Crystal  Space group  System  Theory  Remark  Result
Si(100)-(2×1), with one H on each dimer atom  -  band of the antisymmetric deformation of CH3 bonded to N (mixed with the antisymmetric deformation of CH3 bonded to C; the lower in wavenumber of 2 such; one mode per cell) at the reacting site after the step Si-H* + Hf(NEtMe)4 → Si-NEtMe* + HfH(NEtMe)3, 1.2 nm² cell  r²SCAN+rVV10  not checked against measurements; this method's intensities are noisy on Si and Ge, and weak ones by twofold or more; the product may have lower forms  infrared intensity per cell for polarization perpendicular to the surface 0.3 km/mol
Ru  P63/mmc  Re on Ru's site at the prismatic ⟨a⟩ edge dislocation, Burgers vector 1/3⟨11-20⟩, line along [0001], glide plane (1-100), one defect per 8.5 Å of line  r²SCAN on PBEsol geometries  this method missed its lab check in other metals  segregation energy to the dislocation, sign chosen so that positive means attraction 0.18 eV
α-As2Te3  C2/m  Sn on As's site, on the 4i site with 6 Te neighbours at a mean 2.87 Å  r²SCAN+rVV10  -  tin Bader net charge at a total defect charge of +1 0.86 e; tin Bader net charge at a total defect charge of 0 0.80 e; tin Bader net charge at a total defect charge of -1 0.74 e
vacancy-compensated Mg-doped Pca2₁ Hf₀.₅Zr₀.₅O₂, Mg on 9.38% of cation sites and vacancies on 4.69% of O sites  -  stress-free, one quasi-random Zr15Hf14Mg3O61 cell, single domain, axis 1 the long one and 3 along the polarization as counted from fluorite  HSE  not checked against measurements  stress-form piezoelectric constant (e33) -0.56 C m⁻²; stress-form piezoelectric constant (e31) 0.08 C m⁻²; stress-form piezoelectric constant (e32) -0.79 C m⁻²; stress-form piezoelectric constant (e15) 0.20 C m⁻²; stress-form piezoelectric constant (e24) 0.89 C m⁻²
gaseous PtOBr2  -  name: dibromooxoplatinum  binary-encounter-Bethe (BEB) theory on Hartree-Fock orbitals with an ωB97M-V threshold  not checked against measurements; its ionization threshold is unsure; Hartree-Fock's electronic state may differ from DFT's; a ground state's spin is unsure  total electron impact ionisation cross-section at 12 eV 0.280 Å²; total electron impact ionisation cross-section at 15 eV 2.00 Å²; total electron impact ionisation cross-section at 20 eV 5.03 Å²; total electron impact ionisation cross-section at 30 eV 9.15 Å²; total electron impact ionisation cross-section at 50 eV 12.5 Å²; total electron impact ionisation cross-section at 70 eV 13.1 Å²
amorphous oxide with a metal composition of In:Ga:Zn = 1:1:4  -  O atom (neighbours Zn at 1.83 Å (which has 3 O), Zn at 1.92 Å (4 O), In at 2.12 Å (6 O), Zn at 2.50 Å (5 O); 3.26 Å from the defect) at an O vacancy holding one H (charge +1; as H on metal; the missing O was bonded to 1 In and 2 Zn; nearest metals Zn at 1.8 Å, In at 2.0 Å, Zn at 3.0 Å, Zn at 3.1 Å and Ga at 3.1 Å)  LAK on r²SCAN geometries  such values missed their lab check; a learned potential made the glass  oxygen-17 quadrupolar coupling C_Q 3.53 MHz; electric field gradient asymmetry parameter 0.21
CH₃NH₂* → CH₂NH₂* + H* on the N-terminated ε-TaN(101̄1) surface  -  -  harmonic transition-state theory on RPBE//rev-vdW-DF2  -  log10 of the rate constant of the forward reaction in s⁻¹ at 200 °C 1.9; log10 of the rate constant of the forward reaction in s⁻¹ at 300 °C 3.7; log10 of the rate constant of the forward reaction in s⁻¹ at 400 °C 5.0; log10 of the reverse reaction rate per site in s⁻¹ at unit coverages and 300 °C 0.4; log10 of the reaction probability per incident gas molecule at 300 °C -2.5
CO₂* → CO* + O* on the Si-terminated tetragonal MoSi₂(112) surface  -  -  rev-vdW-DF2  this method missed its lab check  activation energy (E_a) relative to the adsorbed reactant state 0.70 eV; apparent activation barrier, referenced to the gas-phase reactant -0.15 eV
Cl on an outer site of N in free-standing monolayer MoSi2N4  -  -  dielectric-dependent range-separated hybrid r²SCAN  no stable state was found at the charge between them; an unsure charge correction; such values missed their lab check  trap level E_t − E_v (+2/0) 0.11 eV; trap depth E_c − E_t (+2/0) 2.74 eV; charge-state transition energy E(+2/0) on the absolute vacuum scale -5.92 eV
gaseous Te(SiMe3)Cl  -  name: chloro(trimethylsilyl)tellurium  r²SCAN-D4//ωB97X-D3(BJ)  not checked against measurements  vertical ionization energy 7.97 eV; AIE 7.78 eV; E(neutral) − E(anion) with both at the neutral equilibrium geometry 0.73 eV; AEA 1.86 eV; anion vertical electron detachment energy (VEDE) 2.83 eV
4H-SiC  P63mc  P on Si's site next to a vacancy of C, 4H polytype, charge +2, spin 1/2, on the quasi-cubic site of C and the quasi-cubic site of Si, about C3v symmetry, nucleus: Si with 3 C at 1.85 to 1.86 Å, 3.25 Å from the atom with the most spin, mean of 3 alike  DD-PBE0 on HSE06 geometries  -  ∫(ρ↑ − ρ↓) dV over the atom's Voronoi cell 0.077 electrons
wurtzite Al0.75Sc0.25N with Mg on 18.8% of the cation sites and compensating vacancies on 6.25% of the N sites  -  stress-free, one quasi-random Al27Sc12Mg9N45 cell, single domain  r²SCAN+rVV10  not checked against measurements  stress-form piezoelectric constant (e33) 3.74 C m⁻²; stress-form piezoelectric constant (e31) -0.74 C m⁻²; stress-form piezoelectric constant (e15) -0.17 C m⁻²; e31,f -6.23 C m⁻²
antipolar orthorhombic (Pbca) Hf₀.₅Zr₀.₅O₂ doped with 6.25 cat.% Ga, charge-compensated by oxygen vacancies on 1.56% of the O sites  -  clamped to the polar phase's (111) plane at 0% biaxial strain, in its own lowest orientation, one quasi-random Hf15Zr15Ga2O63 cell  r²SCAN  not checked against measurements  energy referenced to the polar Pca21 film 0.4 meV per formula unit
dissociation step *CH₂NH → *CH₂ + *NH on the (100) facet of CoSi terminated by both Co and Si  -  -  harmonic transition-state theory on r²SCAN+rVV10//rev-vdW-DF2  the same calculation in rev-vdW-DF2 missed its lab check on barriers; the energy of spin polarization is rev-vdW-DF2's; the slab's lower magnetic state isn't used  log10 of the rate constant of the forward reaction in s⁻¹ at 200 °C -1.8; log10 of the rate constant of the forward reaction in s⁻¹ at 300 °C 0.9; log10 of the rate constant of the forward reaction in s⁻¹ at 400 °C 2.8; log10 of the reverse reaction rate per site in s⁻¹ at unit coverages and 300 °C 3.1; log10 of the reaction probability per incident gas molecule at 300 °C 0.0
α-cristobalite SiO2(101) with 4.9 single silanols per nm²  -  reaction Al-O-H* + Hf(NMe2)4 → Al-O-Hf(NMe2)3* + HNMe2 (next cycle's ligand exchange; following O-H* + AlMe3 → O-AlMe2* + CH4 and then O-AlMe2* + H2O → O-AlMe(OH)* + CH4 and then O-AlMe(OH)* + H2O → O-Al(OH)2* + CH4; the grafted Al is bonded to one O and one OH of the surface), 1.63 nm² cell  transition-state theory on HSE06-D3(BJ)//r²SCAN+rVV10  r2SCAN+rVV10 missed its lab check on barriers; a barrierless path may exist; a higher saddle may lie on the way; a lower path may exist; other bonds change too; the products lie above the transition state  common logarithm of the rate constant in s⁻¹ for the adsorbed reactant to cross the barrier at 100 °C 4.6; common logarithm of the rate constant in s⁻¹ for the adsorbed reactant to cross the barrier at 200 °C 6.4; common logarithm of the rate constant in s⁻¹ for the adsorbed reactant to cross the barrier at 300 °C 7.5; common logarithm of the rate constant in s⁻¹ for the adsorbed reactant to cross the barrier at 400 °C 8.3
NH* on Al/Ir-terminated IrAl(110)  -  -  rev-vdW-DF2  this method missed its lab check  reaction energy of formation from gaseous NH₃ and gaseous H₂ -0.12 eV
α-GaN  -  Mg on the Ga site neighboring a N-site vacancy, charge +1, spin 1/2, about Cs symmetry, nucleus: Ga with 4 N at 1.93 to 2.00 Å, 5.29 Å from the atom with the most spin, mean of 2 alike  HSE  this charge is never the stable one  ⁶⁹Ga nuclear quadrupole coupling eQV_zz/h 16.7 MHz; asymmetry parameter η 0.39; ∫(ρ↑ − ρ↓) dV over the atom's Voronoi cell 0.003 electrons; site-projected net spin of s character (PAW sphere) 0.001 electrons; local p-channel spin population (PAW-sphere projection) 0.002 electrons; d-projected spin magnetization within the atom's PAW sphere 0.001 electrons
bare Cu(111) surface  -  reaction PhCOOH → C7H5O2* + H* (by O-H scission; PhCOOH = benzoic acid), 0.88 nm² cell  r²SCAN+rVV10  this method missed its lab check on barriers  activation energy from the adsorbed state 0.74 eV; transition-state energy relative to the separated reactants -0.26 eV
gas-phase dissociation Ga(OiPr)2 → Ga(OiPr) + OiPr  -  -  B2GP-PLYP-D3(BJ)//ωB97X-D3(BJ)  not checked against measurements  0 K bond dissociation energy 1.68 eV
single Ag adatom on a free-standing pristine GaSe monolayer  -  where it lands  r²SCAN+rVV10  -  net Bader charge of Ag 0.15 e; Hirshfeld moment on Ag 0.47 μ_B; total magnetic moment 1 μ_B; nearest-neighbour Ag–Se distance 2.86 angstrom
[Cu(CH₃S)(H₂O)₄]+ (solvent: water)  -  square pyramidal, doublet, ligand bound by 1 thiol S; ligand, in any protonation state: methanethiolate  B3LYP-D4/C-PCM with no outer waters  -  harmonic frequency of the highest-energy normal mode 3839 cm^-1
interstitial O solute at an asymmetric Σ23 40.5° grain boundary in bcc Mo with (5 1̄4 3)/(5̄ 1̄3 6) boundary planes  -  site ranked 73 of 86 from the most stable by a learned potential, 0.66 solute atoms per nm²  r²SCAN + Landauer transport  this method missed its lab check on pure metals' clean boundaries; it moved off that site as it relaxed  RA_doped − RA_clean 0.081 fΩ m²; specific resistance 1.01 fΩ m²; electron reflection coefficient R (mean), (5 1̄4 3) side incidence 55.5 %; electron reflection coefficient R (mean), (5̄ 1̄3 6) side incidence 54.8 %; Landauer conductance divided by cross-sectional area 0.5465 ×10¹⁵ S/m²
β-Si3N4(0001) with 6.0 NH2 and 6.0 NH per nm²  -  surface N atom (bonded to H and Si, and to Hf of the adsorbate; accepting an H bond from N, donating an H bond to N; 0.1 Å above the adsorbate-free surface's top heavy atom) beside the adsorbed product of the step N-H* + Hf(MeCp)2Me(OMe) → N-Hf(MeCp)2(OMe)* + CH4, coverage 0.67 per nm²  HSE06 ΔSCF on r²SCAN+rVV10 geometries  its lab check passed, but had no case like this; the product may have lower forms  binding energy E_b of the nitrogen 1s level with respect to the vacuum level of the surface without adsorbates (calibrated to one measured line) 400.38 eV; N 1s BE shift from the substrate signal -0.06 eV
C at the coincidence interface of Rh(111) with O-terminated α-quartz SiO2(0001)  -  one solute atom per 0.81 nm², matched at 13:4 surface cells, rotated by 13.9°, SiO2 strained by -1.5% and -1.5%  RPBE  not checked against measurements; an idealized interface, with no sites tried inside the SiO2  solute binding energy at the most stable site relative to an interstitial site in bulk Rh, negative if bound -0.88 eV